BaTiO3-based perovskite alloy with 1 Na on the Ba sublattice and 1 Ta on the Ti sublattice per 8 formula units, single quasirandom supercell with Cm symmetry at zero stress
functional: GGA-PBEsol
remark: not checked against measurements
lowest zone-center optical phonon (40-atom cell, no LO-TO splitting): 91 cm-1
highest zone-center optical phonon (40-atom cell, no LO-TO splitting): 820 cm-1